Calculated properties

orthorhombic YCuO3 (Pnma) by r²SCAN+U => shear elastic modulus 86 GPa, E 223 GPa
BeSnO3 (Cmcm) by DFT-r2SCAN => shear elastic modulus 72 GPa, E 190 GPa
tetragonal CaLaHOCl2 (P4/nmm) by DFT-r2SCAN => shear elastic modulus 31 GPa, E 79 GPa
orthorhombic Ba3Ga2Ge2 (Immm) by DFT-r2SCAN => shear elastic modulus 24 GPa, E 59 GPa
monoclinic Ra2BaCoO4(O2) (C2/c) by r²SCAN+U => shear elastic modulus 20 GPa, E 53 GPa
orthorhombic Sc2NbB5 (Cmcm) by DFT-r2SCAN => shear elastic modulus 191 GPa, E 429 GPa
tetragonal tungsten monoboride by DFT-r2SCAN => shear elastic modulus 221 GPa, E 550 GPa [observed: WB (β, orthorhombic Bf CrB-type, Cmcm): Young's modulus = 608 GPa]
HgMo2Te4 (R-3m) by r²SCAN+rVV10 => shear elastic modulus 22 GPa, E 54 GPa
shandite-type Pd3Tl2S2 by DFT-r2SCAN => shear elastic modulus 16 GPa, E 45 GPa
monoclinic Zn2SnSiN4 (Pc) by DFT-r2SCAN => shear elastic modulus 92 GPa, E 236 GPa
monoclinic ZnGa2GeN4 (Pc) by DFT-r2SCAN => shear elastic modulus 108 GPa, E 274 GPa
rhombohedral CoFeAu2O4 (R-3m) by r²SCAN+U => shear elastic modulus 63 GPa, E 167 GPa
monoclinic Sr3Mg2CdZn3Sb6 (P2/m) by DFT-r2SCAN => shear elastic modulus 26 GPa, E 66 GPa
trigonal Co5Te8 (P-3m1) by DFT-r2SCAN => shear elastic modulus 35 GPa, E 89 GPa
monoclinic Sc8Hf3TaN12 (C2/m) by DFT-r2SCAN => shear elastic modulus 184 GPa, E 439 GPa
ScZr2B4C (R-3m) by DFT-r2SCAN => shear elastic modulus 205 GPa, E 468 GPa